Simulation summary

According to DFT (PBEsol), ordered Ge₀.₅Si₀.₅O₂ (No. 13) (remark: doubtful: it includes the strain energy of another functional's geometry) has a formation energy of -2.26 eV per atom. At the DFT (PBEsol) level, germanium-IV shows a density of states within about 0.4 eV of the Fermi level of 0.207 states/eV per atom. At the DFT (PBE) level, Se replacing Cl in CdSbS₂Cl (No. 62) (25% Se substitution) shows a calculated widest gap near the Fermi level of 1.211 eV and a calculated gap between filled and empty levels of 0.000 eV. According to DFT (PBEsol), Bi replacing Sn in L21 VCo₂Sn (1 out of 8) has a lattice constant a of 5.955 Å, a mean distance from the doped site to its 8 nearest neighbours of 2.617 Å and a change in volume per atom of 0.937 %. According to DFT (r2SCAN), Sn2GeW3O15 (Cm) (remark: doubtful: it includes the strain energy of another functional's geometry) has an energy of mixing from SnWO5 and GeWO5 in the Cm structure of -5.388 meV/atom. At the DFT (PBEsol) level, a neutral S vacancy defect (site 3 of 4) in a sheet of Mo₃S₄Te₂ (simulation box of 27 atoms) shows a calculated widest gap near the Fermi level of 0.563 eV and a calculated gap between filled and empty levels of 0.563 eV. According to DFT (PBEsol), MgAg (No. 166) has a bulk modulus of 70 GPa. In the lab, MgAg (beta', Pm-3m) shows a bulk modulus of 66.2 GPa (single crystal, 250 K, from single-crystal elastic constants). According to DFT (PBEsol), Cd₃HgZnSe₅ (No. 8) has a formation energy of -0.51 eV per atom. At the GW (G0W0@PBEsol) level, rock salt zinc monoxide (No. 225) shows a calculated band gap of 2.09 eV. Experimentally, ZnO (adamantine, P63mc) has a band gap of 3.3 eV (300 K). At the DFT (PBE) level, MgZnHg2Te4 (I-4) shows a hole mass (harmonic mean over directions) of 0.132 m_e. According to DFT (PBEsol), B substituting for Si in Ge3Si (P-4m2) (1 in 8) has a lattice constant a of 3.934 Å, a lattice constant c of 5.573 Å, a mean distance from the doped site to its 4 nearest neighbours of 2.127 Å and a change in volume per atom of -2.733 %. At the DFT (LDA) level, the (100) surface of MnP-type nickel monogermanide (5.4 Å thick layer) shows a surface energy of 2.01 J/m².